crystal & system & method & remark & C_Q(⁷¹Ga) [MHz] \\
\hline
a-InGaZnO₄ model prepared by cooling at 3 K/ps & Ga atom (bonded to 4 O at 1.80 to 1.90 Å), quenched, defect-free, sample ID 3 & r2SCAN with semicore states & such values missed their lab check; a learned potential made the glass & -23.0 \\